Crystal; Space group; Case; Theory; Remark; Surface energy [J/m²]
IrCu; P4/nmm, tetragonal; (100) face, t_film = 10.8 Å; PET-OMat-S (machine-learned potential); -; 2.3
Co2Ag; P-3m1, trigonal; (10-10) face, t_film = 9.1 Å; SevenNet-0 (machine-learned potential); -; 1.0
Ta2Mo; I4/mmm, tetragonal; (110) face, t_film = 9.1 Å; r2SCAN+SOC; doubtful: it includes the strain energy of another functional's geometry; 2.7
Al2BP2As; P3m1, trigonal; (11-20) face, t_film = 9.2 Å; DFT-LDA; doubtful: it includes the strain energy of another functional's geometry; 0.9
NaHClBr; Cm, monoclinic; (010) face, t_film = 6.6 Å; DFT (r2SCAN); -; 0.2
Rh5Ni4; I4/mmm; (001) surface, 3.6 Å film; DFT (r2SCAN); doubtful; 2.4
Mg3IrAu2; P4/mmm; (110) surface, 4.4 Å film; hybrid DFT (HSE06); doubtful: it includes the strain energy of another functional's geometry; 1.2
BeZnTe2; Cm; (010) surface, 8.2 Å film; DFT (r2SCAN); -; 0.3
Fe2CoNi3; P-3m1; (10-10) surface, 6.4 Å film; EAM (force field); -; 1.9
BaAgSbSe3; P21/m, monoclinic; (010) face, t_film = 6.3 Å; DFT (r2SCAN); -; 0.5
AuTlS2; P4/mbm, tetragonal; (100) face, t_film = 7.4 Å; DFT (r2SCAN); -; 0.2
marcasite-type NiSe2; Pnnm; (100) surface, 12.1 Å film; HISS+SOC; doubtful: it includes the strain energy of another functional's geometry; 0.7
HfIrCuAl; F-43m, cubic; (110) face, t_film = 4.4 Å; hybrid DFT (HSE06); doubtful: it includes the strain energy of another functional's geometry; 1.8
CsCl2; C2/m, monoclinic; (010) face, t_film = 7.1 Å; HSE03; doubtful: it includes the strain energy of another functional's geometry; 0.3
V6Au; R-3, rhombohedral; (10-10) face, t_film = 16.1 Å; PET-OMAD-S (machine-learned potential); -; 2.3
FePdNi3; P-1; (100) surface, 8.2 Å film; EAM (force field); -; 1.9
Ir3B2; Fdd2, orthorhombic; (010) face, t_film = 9.0 Å; DFT-LDA; doubtful: it includes the strain energy of another functional's geometry; 3.2
Pd3AuBi6Sb2; R-3, rhombohedral; (0001) face, t_film = 7.9 Å; SevenNet-0 (machine-learned potential); doubtful: the cells may differ in a second way, such as a distortion that only some of them made, so their differences needn't come from the stated change; 0.1
TaPd; P4/nmm; (100) surface, 4.9 Å film; DFT (r2SCAN); -; 2.6
ordered Mg0.5Zn0.5S; Pnma, orthorhombic; (001) face, t_film = 20.6 Å; PBEsol+D3(BJ); doubtful: it includes the strain energy of another functional's geometry; 0.9
HfNb2Ge; Cmcm, orthorhombic; (001) face, t_film = 4.1 Å; hybrid DFT (HSE06); doubtful: it includes the strain energy of another functional's geometry; 2.4
Ca4BiTe2Br; I4/mmm, tetragonal; (100) face, t_film = 9.4 Å; rev-vdW-DF2; doubtful: it includes the strain energy of another functional's geometry; 0.5
LaSc2Ga4; Immm, orthorhombic; (100) face, t_film = 10.2 Å; WC; doubtful: it includes the strain energy of another functional's geometry; 1.4
K2VBr6; Fm-3m; (111) surface, 11.7 Å film; PET-OMat-S (machine-learned potential); -; 0.0
WP2; C2/m, monoclinic; (010) face, t_film = 6.3 Å; hybrid DFT (HSE06); doubtful: it includes the strain energy of another functional's geometry; 2.0
NaBeP; P4/nmm; (101) surface, 13.0 Å film; r2SCAN+D4; doubtful: it includes the strain energy of another functional's geometry; 0.9
NbW2Mo8; C2/m; (100) surface, 16.8 Å film; hybrid DFT (HSE06); doubtful: it includes the strain energy of another functional's geometry; 3.9
BaGaAl; P-6m2, hexagonal; (11-20) face, t_film = 17.7 Å; DFT (r2SCAN); -; 0.9
ZnMoN2; P63mc; (11-20) surface, 5.8 Å film; DFT (PBEsol); -; 2.7
Ti4CoSn; P4/mcc; (101) surface, 8.0 Å film; DFT (r2SCAN); -; 1.5
MgHfAs2; R-3m, rhombohedral; (11-20) face, t_film = 5.7 Å; hybrid DFT (HSE06); doubtful: it includes the strain energy of another functional's geometry; 1.4
InAuNiSn; C2/m; (010) surface, 6.2 Å film; SOGGA; doubtful: it includes the strain energy of another functional's geometry; 1.1